Calculated properties

Formula  Space group  Case  Functional  Remark  Result  experiment
zinc-blende Si₀.₅Ge₀.₅  F4̄3m, cubic  Pdᵢ migration, an ordered alloy, path: the lowest for long-range travel, charge 0  r²SCAN  not checked against measurements  lowest principal value of the migration dipole tensor, P_saddle − ⟨P_ground⟩ with the ground state averaged over its orientations (positive when it dilates the lattice) -1.9 eV; intermediate principal component of the activation elastic dipole, saddle point minus orientation-averaged ground state (positive if it expands the crystal) -0.1 eV; largest principal value of the saddle-point elastic dipole tensor relative to the orientationally averaged ground-state dipole tensor (positive for lattice expansion) 1.1 eV  -
β-Si₃N₄(0001) slab terminated by 6.0 NH₂ and 6.0 NH per square nanometer of surface  -  N atom (in Cl2H2HfN; bonded to 2 H and Hf; accepting an H bond from N) of the adsorbed product of the step N-HfCl3* + NH3 → N-HfCl2(NH2)* + HCl (earlier: HfCl4 binds at N-H and loses Cl as HCl), coverage 0.67 per nm²  PBEsol ΔSCF on r2SCAN+rVV10 geometries  its lab check passed, but had no case like this; the product may have lower forms  nitrogen 1s ionisation energy referred to the adsorbate-free surface's vacuum level after calibration against a single measured line 401.23 eV; ΔBE(N 1s) vs. the substrate peak 0.68 eV  -
nitrogen incorporated in place of oxygen in an amorphous oxide of In, Ga and Zn in the atomic ratio 4:2:3  -  mean over sites  HSE06  a learned potential made the glass; not checked against measurements, and a related check on crystals missed  (+/−) defect level above the top of the valence band 1.45 eV  -
a-InGaZnO₄ (low density, 5.53 g/cc)  -  In atom (bonded to 5 O at 2.06 to 2.41 Å), defect-free, quenched sample 7  HSE06 on r2SCAN geometries  such values missed their lab check, which had only other elements; a learned potential made the glass  indium-115 quadrupolar coupling C_Q 138 MHz  -
aqueous cleavage of the Si-O bond of Si(OH)3-OAs(OH)2 (a cluster model of arsenic-doped oxide) by HF with H3O⁺  -  3 further explicit waters, etchant at 1 mol/L, its parts already together, associative path  r2SCAN-D4/SMD//B3LYP-D4  this method missed its lab check; the change with temperature is unreliable  log10 k (Eyring, per bond, k in s⁻¹, 80 °C, 1 M preassociated etchant) 4.4  -
molybdenum phosphide (MoP)  P6̄m2, hexagonal  free-standing wire, 1.21 nm across and running along [21̄1̄0],, 26 atoms per repeat, as Mo13P13  r²SCAN  -  fraction of bulk bonds broken in the ideal cut (bond cutoff 2.94 Å) 19 %; proportion of under-coordinated atoms in the unrelaxed, as-cut geometry 54 %  -
B2 ScRh  Pm3̄m, cubic  -  RPBE  -  a-axis length 3.257 Å  a = 3.204 Å (CsCl type)
Ru(dmbd)(CO)2 adsorbed on Ru(10-15)  -  dmbd: 2,3-dimethylbutadiene  RPBE//rev-vdW-DF2  the same calculation in rev-vdW-DF2 missed its lab check; a bond is so stretched that an adsorbate may be little more than its pieces  reaction energy to form it from solid ruthenium and gaseous CH₄, H₂O and H₂ 8.00 eV  -
fcc nickel  -  In(Ni) center  RPBE  this method missed its lab check  ΔEf at a hydrostatic volume change ΔV/V0 = -1.5% 159 meV; ΔEf at a hydrostatic volume change ΔV/V0 = +1.5% -153 meV; formation energy relative to the unstrained crystal at -2% biaxial strain in the (111) plane 313 meV; formation energy relative to the unstrained crystal at +2% biaxial strain in the (111) plane -282 meV; formation energy relative to the unstrained crystal at -1% strain under [100] uniaxial stress 30 meV; formation energy relative to the unstrained crystal at +1% strain under [100] uniaxial stress -30 meV  -
ordered Ge₀.₂₅Si₀.₇₅  P4̄m2, tetragonal  Nb(Si) center, an ordered alloy, on the 2g site with 2 Si + 2 Ge neighbours at a mean 2.38 Å, in the growth that favours it most, with chemical potentials relative to the elements of -1.6 eV for Nb and 0 eV for Si  r2SCAN with HSE06 band edges  not checked against measurements  formation energy E_f of the defect with charge +1 for a Fermi level at the top of the valence band 4.15 eV; formation energy E_f of the defect with charge 0 for a Fermi level at the top of the valence band 4.55 eV; formation energy E_f of the defect with charge -1 for a Fermi level at the top of the valence band 5.12 eV; defect formation energy E^f for a mid-gap Fermi level 4.55 eV  -
non-crystalline In–Ga–Zn oxide with [In]:[Ga]:[Zn] = 4:1:1  -  Ga atom (neighbours O at 1.83, 1.84, 1.84 and 1.89 Å; nearest metal Zn at 2.98 Å; 2.34 Å from the defect) at interstitial H (charge 0; as H on metal; nearest metals Zn at 1.8 Å, Zn at 2.3 Å, Zn at 2.3 Å, Ga at 2.3 Å and Ga at 2.5 Å)  r²SCAN  a learned potential made the glass; the structure isn't a minimum in HSE06; this form is never the stable one in HSE06  Ns↑ − Ns↓ in the atom's PAW sphere -0.003 electrons; p-projected spin density integrated over the atomic PAW sphere -0.004 electrons; l = 2 spin population in the atom's PAW augmentation sphere 0.002 electrons  -
gas-phase dissociation Sb(vinyl)2 → Sb(vinyl) + C2H3  -  -  PBE0-D3(BJ)//ωB97X-D3(BJ)  not checked against measurements  dissociation energy at 0 K 2.70 eV  -